* triclinic Ni2CrGeO6 (P1): r²SCAN+U crystal density 5.83 g cm⁻³, energy relative to the most stable decomposition products 62 meV atom⁻¹